Calculated properties

Task: estimate the PW91 result for the neutral Sb vacancy in K$_2$AgBiSb$_2$ (#115) (24-atom host supercell) (remark: doubtful).
Answer: density of states within about 0.4 eV of the Fermi level 0.245 states/eV per atom

Q: What does DFT (PBEsol) give for a neutral Si vacancy (next to 3 Pt, 5 Re and 1 Ru) in Re2RuPtSi2 (Pmn21) (24-atom cell)?
A: The density of states within about 0.4 eV of the Fermi level is 0.579 states/eV per atom.

Q: What does r2SCAN meta-GGA give for the neutral Hf vacancy in HfTiSi$_4$ (#22) (36-atom host supercell)?
A: The density of states within about 0.4 eV of the Fermi level is 0.385 states/eV per atom.

Q: What does PW91 give for Co-site Au (site 1 of 4) in Fe$_3$Co$_4$Ni$_5$ (#25) (with 25% gold)?
A: The density of states within about 0.4 eV of the Fermi level is 0.818 states/eV per atom, the spin polarisation near the Fermi level is -50.53 %, the net spin moment of the cell is 16.03 μB and the largest spin moment on one atom is 2.876 μB.

Task: estimate the r2SCAN meta-GGA result for Ga-site Co in InGaNSb (#160) (1 of 7 replaced) (remark: doubtful).
Answer: density of states within about 0.4 eV of the Fermi level 0.179 states/eV per atom

Task: estimate the r2SCAN meta-GGA result for Au$_3$Mg$_2$ (#164).
Answer: density of states within about 0.4 eV of the Fermi level 0.312 states/eV per atom

Q: What does PBE+SOC give for MoN (P63/mmc)?
A: The density of states within about 0.4 eV of the Fermi level is 0.420 states/eV per atom.

Q: What does DFT (PBEsol) give for Ti$_2$ZrCN$_2$ (#107)?
A: The density of states within about 0.4 eV of the Fermi level is 0.315 states/eV per atom.

Q: What does revTPSS give for Si-site As in PdSi (#198) (1 of 16 replaced)?
A: The density of states within about 0.4 eV of the Fermi level is 0.375 states/eV per atom.

Q: What does r2SCAN meta-GGA give for Ag$_3$La (#225) (remark: doubtful)?
A: The density of states within about 0.4 eV of the Fermi level is 0.529 states/eV per atom.

Task: estimate the revTPSS result for a neutral O vacancy (site 6 of 6) in WReO6 (Cmmm) (24-atom cell).
Answer: density of states within about 0.4 eV of the Fermi level 0.263 states/eV per atom

Task: estimate the revPBE+D3(BJ) result for CaHgP (#189).
Answer: density of states within about 0.4 eV of the Fermi level 0.388 states/eV per atom

Task: estimate the DFT (PBEsol) result for Zn (Cmcm).
Answer: density of states within about 0.4 eV of the Fermi level 0.202 states/eV per atom, Drude plasma energy (mean over directions) 9.208 eV and resistivity times mean free path, ρλ (mean over directions) 9.357 10⁻¹⁶ Ω m²
As measured, Zn (P63/mmc) has a plasma energy of 10.01 eV.

Q: What does DFT (PBE) give for PtPdGeSi (#31)?
A: The density of states within about 0.4 eV of the Fermi level is 0.265 states/eV per atom.

Q: What does DFT (PBE) give for the neutral P vacancy in Cs$_4$PBr (#166) (24-atom host supercell)?
A: The density of states within about 0.4 eV of the Fermi level is 0.358 states/eV per atom.

Task: estimate the DFT (PBE) result for YB2C2 (P4/mbm).
Answer: density of states within about 0.4 eV of the Fermi level 0.175 states/eV per atom